Calculated properties

Compound & Symmetry & Case & Method & Computed smallest direct gap [eV] \\
\hline
NaLiB₂C₂ & P6̄m2 & +3% uniaxial strain along [0001], other dimensions held & PBEsol+D3 & 0.521 \\